First-principles data

Formula  Symmetry  Method  Average volume per atom [Å³ per atom]
cubic MgTi2Ir  Fm-3m  PBEsol  15.6
Pb4SnTe5  R-3m  rev-vdW-DF2  35.3